Relaxed structures from a DFT study of the aqueous cleavage of the Si-C bond of Si(OSiH3)(OH)2-CH3 (a cluster model of a low-k organosilicate) by HF with H3O⁺; 3 further explicit waters, its parts already together

They can include metastable forms and fragments. Learned potentials proposed many of the starting structures.

The reactants' complex (1 C, 1 F, 18 H, 7 O and 2 Si atoms, charge +1, singlet), relaxed in B3LYP-D4 in a continuum of water:
29
pbc="F F F"
O -1.06 1.251 0.604
Si -1.031 -0.34 1.117
O 0.559 -0.745 1.138
O -1.828 -1.253 0.032
Si -2.34 -1.672 -1.474
C -1.761 -0.508 2.794
F 1.745 2.293 -2.056
O 1.096 2.675 0.398
O 2.496 1.088 1.773
O 0.54 0.312 -2.553
O 1.576 -1.743 -1.159
H -1.906 1.725 0.573
H 0.958 -1.14 0.32
H -2.697 -0.46 -2.248
H -1.272 -2.421 -2.175
H -3.534 -2.537 -1.324
H -1.178 0.07 3.528
H -2.797 -0.133 2.805
H -1.771 -1.563 3.109
H 2.545 1.308 2.717
H 0.206 2.19 0.463
H 1.393 2.584 -0.558
H 0.949 -0.473 -2.096
H 1.857 0.337 1.701
H 1.744 2.103 0.985
H 1.22 1.398 -2.306
H 0.54 0.107 -3.502
H 2.541 -1.846 -1.198
H 1.212 -2.609 -1.408

The products' complex (1 C, 1 F, 18 H, 7 O and 2 Si atoms, charge +1, singlet), relaxed in B3LYP-D4 in a continuum of water:
29
pbc="F F F"
O -1.98 0.09 0.791
Si -1.178 1.491 0.689
O 0.354 1.391 1.231
O -1.171 2.1 -0.794
Si -0.508 2.664 -2.192
C -1.002 -1.161 -2.328
F -1.994 2.543 1.596
O 2.273 0.205 -0.344
O 0.827 -0.199 3.352
O -0.354 -1.937 1.624
O 1.531 -2.154 -0.087
H -1.477 -0.722 1.047
H 0.545 0.881 2.064
H -0.375 4.136 -2.101
H 0.826 2.051 -2.392
H -1.407 2.304 -3.31
H -1.852 -0.481 -2.48
H -0.145 -0.594 -1.938
H -1.281 -1.937 -1.601
H 0.395 0.029 4.192
H 1.618 0.732 0.177
H 2.196 0.525 -1.258
H 1.853 -1.145 -0.245
H 1.763 -0.336 3.572
H -0.724 -2.763 1.974
H -0.728 -1.63 -3.284
H 0.062 -1.463 2.388
H 1.182 -2.497 -0.929
H 0.749 -2.125 0.586

The reactants' complex (1 C, 1 F, 18 H, 7 O and 2 Si atoms, charge +1, singlet), relaxed in B3LYP-D4 in a continuum of water:
29
pbc="F F F"
O 1.338 0.126 1.266
Si -0.122 -0.216 0.632
O -0.371 -1.838 1.075
O -0.119 -0.267 -0.987
Si 0.623 -0.426 -2.451
C -1.487 0.821 1.281
F 2.003 2.704 1.129
O -0.389 -2.597 3.458
O 1.59 3.29 -1.152
O -0.952 2.894 -1.893
O -0.379 -3.757 -0.51
H 1.632 1.067 1.281
H -0.374 -2.639 0.383
H 1.136 -1.81 -2.593
H 1.748 0.535 -2.55
H -0.378 -0.149 -3.503
H -2.444 0.545 0.812
H -1.288 1.884 1.071
H -1.58 0.698 2.372
H 1.819 2.958 0.134
H 0.427 -3.071 3.693
H -0.378 -2.177 2.07
H -1.11 -3.223 3.639
H 2.116 2.718 -1.734
H 0.637 3.134 -1.409
H -1.382 3.73 -2.131
H -1.505 2.525 -1.186
H 0.366 -3.708 -1.133
H -1.176 -3.755 -1.066

An intermediate (1 C, 1 F, 18 H, 7 O and 2 Si atoms, charge +1, singlet), relaxed in B3LYP-D4 in a continuum of water:
29
pbc="F F F"
O 1.001 -0.332 -0.102
Si 0.409 1.552 0.132
O -0.978 0.891 0.84
O 0.444 1.58 -1.523
Si -0.097 2.574 -2.717
C 1.944 1.818 1.144
F -0.212 3.137 0.265
O -2.085 -2.915 0.023
O -1.359 -1.393 1.914
O 1.211 -1.9 2.164
O -0.517 -1.705 -1.873
H 1.139 -0.89 0.701
H -1.633 1.552 1.115
H 0.609 3.878 -2.689
H -1.557 2.806 -2.596
H 0.181 1.9 -4.007
H 2.044 1.041 1.918
H 2.833 1.747 0.496
H 1.947 2.803 1.632
H -0.023 -2.291 -2.471
H -3.029 -2.852 -0.195
H -1.602 -2.533 -0.75
H 1.529 -2.812 2.07
H -1.702 -2.028 1.165
H -0.422 -1.684 2.133
H 1.678 -1.534 2.933
H -1.244 -0.467 1.483
H -0.977 -1.079 -2.456
H 0.469 -0.863 -0.752
